formula, space group, functional, remark, formation energy [eV per atom]
V2ClI5, Amm2, r2SCAN+rVV10, -, -1.08
ordered Ga0.5Al0.5Se, No. 187, rev-vdW-DF2, -, -0.65
Ca2FeTaO6, P4/mmm, TPSS, doubtful: it includes the strain energy of another functional's geometry, -2.56
MnGe3Te4, R-3m, LDA, doubtful: it includes the strain energy of another functional's geometry, 0.02
Pd6TlSb, No. 123, GGA-PBEsol, -, -0.35
TaPt3, No. 59, r²SCAN, -, -0.76
La4Ni8AgPdSb6, No. 121, SevenNet-0 (machine-learned potential), -, -0.64
Ba2Mg6Si2Ge, No. 46, HSE, doubtful: it includes the strain energy of another functional's geometry, -0.30
MoPt2Se4STe, No. 8, r²SCAN, -, -0.34
HfV3Mg2C2, No. 156, GGA-PBEsol, -, -0.30
In5GaSb5As, P3m1, r²SCAN, -, -0.24
Ag12AuSb3, Fmm2, AM05, doubtful: it includes the strain energy of another functional's geometry, -0.01